{"formula": "AlGaInP3", "sg": "C2221, no. 20", "xc": "r2SCAN", "remark": "without LO-TO splitting", "ω_max(Γ) [cm-1]": 431}
{"formula": "RuPdNi2", "sg": "P4/mmm", "case": "on the lattice of MnPdNi2", "xc": "HISS", "remark": "doubtful: the cells may be in different spin or electronic states, so their differences needn't come from the stated change; without LO-TO splitting", "ω_max(Γ) [cm-1]": 228}